{"formula": "Ru1 Si1 Y1", "sg": "No. 129", "case": "at the lattice parameters of YFeSi", "xc": "vdW-DF-cx", "density of states within about 0.2 eV of the Fermi level [states/eV per atom]": 0.761}
{"formula": "Pd1 Pt6 Ti1", "sg": "No. 123", "xc": "PBEsol", "density of states within about 0.2 eV of the Fermi level [states/eV per atom]": 0.912}
{"formula": "Ag1 Au1 In1 Y1", "sg": "No. 216", "xc": "PBEsol", "density of states within about 0.2 eV of the Fermi level [states/eV per atom]": 0.364, "shear modulus (Hill average) [GPa]": 27.93, "Young's modulus (Hill average) [GPa]": 76.58, "elastic constant C11 [GPa]": 116.6, "elastic constant C12 [GPa]": 89.90, "elastic constant C44 [GPa]": 45.61}
{"formula": "Au1 Ge1 In1 O4", "sg": "No. 82", "case": "at the lattice parameters of AgInGeO4", "xc": "r²SCAN", "density of states within about 0.2 eV of the Fermi level [states/eV per atom]": 0.344}
{"formula": "ordered Ba0.5Sr0.5Ni2", "sg": "No. 71", "xc": "PBEsol", "remark": "doubtful: the average over energy may be far from the value at the Fermi level itself, and can even change the other way", "density of states within about 0.2 eV of the Fermi level [states/eV per atom]": 1.312}
{"formula": "Al5 Co2 Cu1", "sg": "No. 6", "xc": "SCAN", "density of states within about 0.2 eV of the Fermi level [states/eV per atom]": 0.315}
{"formula": "Rh2 Ta1", "sg": "No. 65", "xc": "LDA", "density of states within about 0.2 eV of the Fermi level [states/eV per atom]": 0.504}
{"formula": "RuPt", "sg": "P4/mmm", "case": "+6.75% shear strain between [100] and [001]", "xc": "vdW-DF-cx", "density of states within about 0.2 eV of the Fermi level [states/eV per atom]": 1.427, "mean Fermi velocity [10⁵ m/s]": 4.680, "energy relative to the unstrained cell [meV/atom]": 43.21, "shear stress [GPa]": 14.22}